Formula & Symmetry & Method & Energy width ΔE of the hyperbolic window [eV] & Mean interband ε″ (800–2500 nm) \\
\hline
Sr$_{2}$AgAu$_{3}$Ga$_{4}$ & P$\bar{4}$m2 & r²SCAN & 0.00 & 39 \\
MgRh$_{2}$Ga$_{5}$ & Immm & r²SCAN & 0.00 & 38 \\